{"compound": "SiO₂ on (11-20) 4H-SiC", "system": "O atom (bonded to 1 H at 0.97 Å and 2 Si at 1.79 to 1.80 Å; bonded to the added H; 0.5 Å into the amorphous SiO2 from the interface) at N on C's site with added H (charge +2; 0.5 Å into the 4H-SiC from the interface) in a stack", "method": "HSE06 ΔSCF", "remark": "atoms' shifts narrowly missed their lab check; one small model of the interface", "core-level O 1s binding-energy shift (relative to the same atom without the defect) [eV]": 4.42}
{"compound": "indium zinc oxide (amorphous, 2 In per 1 Zn)", "system": "O atom (neighbours In at 2.09 Å (which has 5 O), In at 2.17 Å (5 O), In at 2.19 Å (6 O), In at 2.35 Å (6 O)), non-defective cell, melt-quench realization 7", "method": "LAK ΔSCF on r2SCAN geometries", "remark": "not checked against measurements; a learned potential made the glass", "core-level O 1s binding-energy shift (relative to its element's mean in the defect-free film) [eV]": 0.44}
{"compound": "hexagonal La₂O₃(0001) hydroxylated to 10.0 OH groups/nm²", "system": "surface O atom (bonded to H and 2 La, and to Ti of the adsorbate; level with the adsorbate-free surface's top heavy atom; one of 2 alike) beside the adsorbed product of the step O-H* + TiCl4 → O-TiCl3* + HCl, coverage = 0.83/nm2", "method": "r2SCAN ΔSCF on r2SCAN+rVV10 geometries", "remark": "its lab check passed, but had no case like this; one of several forms of this termination; the surface is metastable, as it has a lower form; the substrate's O line converged slowly; the product may have lower forms; a little less sure, as it converged slowly", "core-level O 1s binding-energy shift (relative to the substrate's own line) [eV]": 2.67, "final-state (screening) part of the O 1s shift (relative to the substrate's own line) [eV]": 1.02}
{"compound": "a-InGaZnO (In:Ga:Zn = 1:4:1)", "system": "O atom (of a hydroxyl; neighbours Ga at 1.85 Å (which has 4 O), Ga at 2.10 Å (5 O), In at 2.37 Å (5 O); H at 1.014 Å; 1.01 Å from the defect) at interstitial H (charge -1; as a hydroxyl; nearest metals Ga at 2.2 Å, Ga at 2.7 Å, Ga at 2.7 Å, Ga at 2.8 Å and In at 3.0 Å)", "method": "LAK ΔSCF on r2SCAN geometries", "remark": "a learned potential made the glass; metals trap two of the electrons, and in HSE06 such forms are almost never as stable as charge +1; includes a lasting rearrangement of the glass; without the cell's charged background, about 0.2 eV higher per unit of positive charge", "core-level O 1s binding-energy shift (relative to its element's mean in the defect-free film) [eV]": 0.60}